When a Fm-3m Au(111)/F-43m BP(110) junction, coincidence cell 2 is calculated with r²SCAN+rVV10 (remark: this method failed a lab check: work of separation), the work of separation is 1.96 J/m².